## PdS (palladium sulfide) (space group #194), +2% equibiaxial strain in (0001), other strain components zero
MACE-MPA-0 (machine-learned potential) results
energy relative to the unstrained cell: 7.948 meV/atom
mean in-plane stress, positive in tension: 3.785 GPa

## Ca₂CdO₃ (space group #164)
LDA+U results
calculated band gap: 2.37 eV

## Lu₂O₇Os₂ (space group #227)
r2SCAN meta-GGA results
volume: 11.8 Å³ per atom

## Fe₇Ga (space group #139)
MACE-MPA-0 (machine-learned potential) results
remark: without LO-TO splitting
highest zone-center phonon frequency: 254 cm⁻¹

## chalcopyrite cadmium germanium arsenide (space group #122), +1.5% equibiaxial strain in (110), other strain components zero
DFT (PBEsol) results
energy relative to the unstrained cell: 4.670 meV/atom
mean in-plane stress, positive in tension: 2.021 GPa

## ClSTi (space group #12)
rev-vdW-DF2 results
formation energy: -1.65 eV per atom

## Sc₂O₃ (scandium oxide) (space group #186), pressurized to 12 GPa
r2SCAN meta-GGA results
median energy of the optical transitions: 7.723 eV

## SrCo2O3 (space group Cmmm), +2.25% shear strain between [001] and [010]
DFT (PBEsol) results
remark: doubtful
largest spin moment on one atom: 1.162 μB

## AgRu (space group #123)
vdW-DF2 results
formation energy: 0.59 eV per atom

## Fe3Co4Ge (space group P4/mmm)
LAK results
net magnetic moment: 2.00 μB per atom

## tetragonal copper nitroprusside (C₅CuFeN₆O)
DD-RSH-CAM results
largest spin moment on one atom: 1.317 μB
median energy of the optical transitions: 12.51 eV

## Li₂O₈TaTi₃ (space group #212)
PBEsol+DMFT results
largest lasting moment of a d shell in the paramagnet: 0.368 μB
largest instantaneous moment of a d shell: 1.321 μB
mass enhancement of the quasiparticles: 1.563

## AlCu₂O₄V (space group #164)
r2SCAN meta-GGA results
formation energy: -2.09 eV per atom

## Ce₂Co₂GeH₂Sn (space group #99)
PBEsol+SOC results
density of states within about 0.2 eV of the Fermi level: 1.690 states/eV per atom

## Ba₃Nb₂O₉Sr (space group #164), under uniaxial strain of +2.4% in the [112̄0] direction
WC results
calculated smallest direct gap: 2.910 eV

## Al₂NiSc (space group #63), under uniaxial strain of +3.6% in the [100] direction
PET-OMAD-S (machine-learned potential) results
energy relative to the unstrained cell: 6.365 meV/atom
uniaxial stress, positive in tension: 4.042 GPa